Calculated properties

HSEsol gives a (100)-oriented surface of ScNiCu (space group Cmcm) (3.9 Å film) a theoretical band gap E_g of 0.00 eV.

B3PW91 predicts that NaSr4Ta3O12 (space group Im-3m) has a theoretical band gap E_g of 4.95 eV.

Measurements on bulk MoAs2 (C2/m) find a band gap of 0 eV (a metal, no gap). HSE06 gives a (100)-oriented surface of molybdenum diarsenide (MoAs2) (space group Cmc21) (9.7 Å film) a theoretical band gap E_g of 0.00 eV.

HSE06 gives the (11-20) surface of Sr2CaAg3 (space group P-3m1) (8.0 Å film) a theoretical band gap E_g of 0.00 eV.

HSE06 gives LuWN3 (space group C2/c) a theoretical band gap E_g of 3.17 eV.

HISS predicts that a (001)-oriented surface of La2Rh2Zn (space group C2/c) (7.7 Å film) has a theoretical band gap E_g of 0.00 eV.

HSE12 gives a (001)-oriented surface of vanadium(III) oxyfluoride (VOF) (space group P41212) (6.1 Å film) a theoretical band gap E_g of 3.06 eV.

r2SCAN gives a (110)-oriented surface of RuNi3Al4 (space group P4/mmm) (6.2 Å film) a theoretical band gap E_g of 0.00 eV.

PBEsol gives a (010)-oriented surface of Pt3S2Se2Te2 (space group C2/m) (7.7 Å film) a theoretical band gap E_g of 0.00 eV.

rSCAN predicts that the (100) surface of YInSe3 (space group P21/m) (13.9 Å film) has a theoretical band gap E_g of 2.04 eV.

r²SCAN+SOC predicts that Pd3Au3Ag3In4Sn2 (space group R3) has a theoretical band gap E_g of 0.00 eV.

When bulk HfN (Fm-3m) is measured, the band gap is 0 eV (a metal, no gap). r2SCAN predicts that a (10-10)-oriented surface of hafnium nitride (HfN) (space group P63/mmc) (13.5 Å film) has a theoretical band gap E_g of 0.00 eV.

HSE06 gives a (10-10)-oriented surface of Sc4PtCu2Ga (space group R-3m) (5.3 Å film) a theoretical band gap E_g of 0.00 eV.

HSE06 predicts that Zr6TeSSe10 (space group P1) has a theoretical band gap E_g of 0.87 eV.

vdW-DF-cx gives a (100)-oriented surface of Ta4WC5 (space group C2/m) (13.5 Å film) a theoretical band gap E_g of 0.00 eV.

LDA gives the (10-10) surface of Ca6PdBi2 (space group P-62m) (21.7 Å film) a theoretical band gap E_g of 0.00 eV.

r2SCAN gives the (110) surface of Nb2Ru3Al (space group P4/mmm) (6.6 Å film) a theoretical band gap E_g of 0.00 eV.

GAM predicts that a (010)-oriented surface of Zn3SeTe2 (space group Cc) (18.8 Å film) has a theoretical band gap E_g of 1.52 eV.

HSE06 gives YURh4B4C2 (space group Cmmm) a theoretical band gap E_g of 0.00 eV.

HSE06 gives InBP2 (space group R3m) a theoretical band gap E_g of 0.51 eV.

In experiments on Al2Se3 (defect wurtzite, P63mc), the band gap is 3.1 eV (300 K). PBEsol gives aluminum selenide (Al2Se3) (space group Imm2) a theoretical band gap E_g of 1.39 eV.

HSE06 gives a (11-20)-oriented surface of RhTeS2 (space group R-3m) (10.6 Å film) a theoretical band gap E_g of 0.00 eV.

HSE06 predicts that a (11-20)-oriented surface of BaScIrO6 (space group P312) (10.6 Å film) has a theoretical band gap E_g of 1.91 eV.

HSE06 predicts that a (001)-oriented surface of WSi2O6 (space group C2/c) (4.8 Å film) has a theoretical band gap E_g of 0.87 eV.